Calculated properties

Q: What does r²SCAN give for GaLaSi2 (space group P-3m1, trigonal)?
A: The enthalpy of formation is -0.51 eV atom⁻¹.

Task: estimate the PBEsol+DMFT result for FePtNi (space group I4mm) (+1.6% biaxial strain in the (110) plane).
Answer: largest screened d-shell local moment in the paramagnetic phase 2.609 μ_B and largest instantaneous d-shell magnetic moment 2.826 μ_B

Q: What does r²SCAN give for Zn2Au2LaBa (space group P-3m1, trigonal)?
A: The ρ_ab (phonon-limited, 300 K) is 21.56 μΩ cm, the ρ_ph(300 K) along c is 67.84 μΩ cm, the electron-phonon interaction constant lambda is 0.407 and the electronic mean free path ℓ at 300 K is 6.497 nm.

Task: estimate the DD-r2SCANH result for MoWTe3Se (space group Cm, monoclinic).
Answer: calculated band gap 0.86 eV